Computed values

tetragonal PdTh₂ (I4/mcm, no. 140) by MACE-MPA-0 (machine-learned potential) → formation energy -0.51 eV per atom
trigonal ZnMgO₂ (P3m1, no. 156), 12% unlike-species pairs, P3m1 ordering by MACE-MPA-0+D3(BJ) (machine-learned potential) → formation energy -2.21 eV per atom